Compound & Symmetry & Functional & Cell volume per atom [Å³ per atom] \\
\hline
LiAgHgBr4 & I-4 & GGA-PBEsol & 29.4 \\